Calculations on an O atom (neighbours Ga at 1.85 Å (which has 4 O), Ga at 1.86 Å (4 O), Zn at 1.95 Å (4 O); 3.64 Å from the defect) at an O vacancy holding two H (charge 0; as two H on metals; the missing O was bonded to 1 Ga and 3 Zn; nearest metals Ga at 1.6 Å, Zn at 2.1 Å, Zn at 2.2 Å, Zn at 2.7 Å and Zn at 3.4 Å) in amorphous InGaZnO_x (In/Ga/Zn molar ratio 1/3/6) with HSE06 ΔSCF on r2SCAN geometries (remark: not checked against measurements; a learned potential made the glass) yield a core-electron binding energy shift ΔCEBE of O 1s from the O mean in the defect-free film of 0.37 eV.

Calculations on Hf(NMe2)4 adsorbed on GaN(0001), with three Cl for every four top Ga atoms (coverage 0.95 per nm², intact) with rev-vdW-DF2//r2SCAN+rVV10 (remark: not checked against measurements; the gap nearly closes, so it's sensitive to the cell and method; the slab has an unscreened polarization field) yield an E_ad (negative values indicate attraction to the surface) of -0.68 eV.

Calculations on the Ir(PF3)4 + H2 abstraction channel of the gas-phase H + IrH(PF3)4 reaction with ωB97M-V//ωB97X-D3(BJ) (remark: this method missed its lab check on activation energies; strong spin-orbit coupling is left out) yield a ΔH‡ (298 K, doublet path, vs. separated reactants) of 4.5 kJ/mol.

With r2SCAN+rVV10, we obtain for the band of the antisymmetric C-H stretch of CH3 bonded to three Ru (6 modes per cell) at the reacting site after the step AlMe2* → AlMe* + Me* (earlier: AlMe3 monomer dissociates at its bond to Me) on bare Ru(0001) (1.0 nm² cell) (remark: not checked against measurements; one Me had left the Al atom beforehand, which the equation doesn't show; the product may have lower forms) an infrared intensity per cell for polarization perpendicular to the surface of 0.0 km/mol.

Calculations on a V_O–H pair near the amorphous Al2O3/β-Ga2O3(-201) heterointerface (3.1 Å into the amorphous Al2O3 from interface 1) with HSE06 (remark: one site in one model; a lower structure may be missing; not checked against measurements) yield a binding energy (positive if bound) relative to interstitial H 5.3 Å into the amorphous Al2O3 (Fermi level at the CBM of β-Ga2O3) of 0.79 eV.

Calculations on a Si atom (bonded to 2 O at 1.66 to 1.75 Å, 1 N at 1.72 Å and 1 Si at 2.58 Å; 1.8 Å from the defect's centre; 1.3 Å into the amorphous Si4O5N2 from the interface) at an N vacancy (charge +1; 0.4 Å into the amorphous Si4O5N2 from the interface) in a stack of Si4O5N2-on-silicon system with (001) substrate orientation with r2SCAN ΔSCF on HSE06 geometries (remark: atoms' shifts narrowly missed their lab check; one small model of the interface; atoms move off their sites; the frozen core made Si's shifts 12% too large in test molecules; includes this model's interface dipole) yield a Si 2p CLS vs. the average BE inside defect-free Si of 3.61 eV.

With HSE06+D3(BJ), we obtain for an S vacancy with added NH near the interface of amorphous HfO2 on monolayer WS2 (1.5 Å into the monolayer WS2 from interface 1) (remark: one site in one model; the passivant doesn't stay bonded at the defect; includes a wider rearrangement of the stack; this method missed its lab check) a trap level E_t(+1/0) measured from E_V of the WS2 monolayer of 0.33 eV.

Calculations on Mn solute atom at a CSL interface of Ir(111) and Ti(0001) (one solute atom per 1.02 nm², matched at 16:13 surface cells, rotated by 13.9°, Ti strained by 2.7% and 2.7%) with RPBE (remark: not checked against measurements; an idealized interface, with no sites tried inside the Ti; the interface's composition is only metastable; a lower structure may exist) yield a segregation energy at the most stable site, relative to a substitutional site in bulk Ir (negative = favorable segregation) of -0.01 eV.

Calculations on an O atom (bonded to 3 In; 3.39 Å from the defect) at interstitial H (charge -1; as a hydroxyl; nearest metals In at 2.6 Å, In at 2.6 Å, In at 2.9 Å, In at 3.2 Å and In at 3.5 Å) in amorphous In-Ga mixed oxide with a molar In-to-Ga ratio of 3:1 with LAK on r2SCAN geometries (remark: such values missed their lab check; a learned potential made the glass; metals trap two of the electrons, and in HSE06 such forms are almost never as stable as charge +1) yield a C_Q (e²qQ/h) of ¹⁷O of 6.36 MHz.

Calculations on the reaction In (adatom) + Ge (top layer) → In (top layer) + Ge (adatom) (an adatom's exchange into the top layer) on bare Ge(001)-2×1 surface (2.56 nm² cell) with transition-state theory on RPBE//r2SCAN+rVV10 (remark: not checked against measurements; may be too high, as neighbouring dimers tilt alike at a saddle) yield a log k (base 10, s⁻¹), 300 °C of 3.2, a log k (base 10, s⁻¹), 400 °C of 4.7 and a log k (base 10, s⁻¹), 500 °C of 5.7.

Calculations on a wurtzite-phase Al0.86Sc0.14N (0001) layer between two grounded V-terminated VN (111) contacts (8 cation planes thick, ordered alloy with zigzag chains of the rarer cation, rock-salt VN strained to fit the film, abrupt single-domain model, planes counted from the interface that the polarization points away from) with r2SCAN+rVV10 (remark: not checked against measurements) yield a mean cation Bader charge q_Bader in cation plane 1 of 2.29 e, a mean cation Bader charge q_Bader in cation plane 2 of 2.33 e, a mean cation Bader charge q_Bader in cation plane 3 of 2.33 e, a mean cation Bader charge q_Bader in cation plane 4 of 2.32 e, a mean cation Bader charge q_Bader in cation plane 5 of 2.32 e and a mean cation Bader charge q_Bader in cation plane 6 of 2.33 e.

With r²SCAN, we obtain for an O atom (bonded to 3 Ga at 1.86 to 1.99 Å) in amorphous Ga-Zn mixed oxide with a molar Ga-to-Zn ratio of 5:1 (defect-free, quenched sample 6) (remark: such values missed their lab check; a learned potential made the glass) a C_Q (e²qQ/h) of ¹⁷O of 6.17 MHz and an asymmetry parameter of the nuclear quadrupole interaction of 0.79.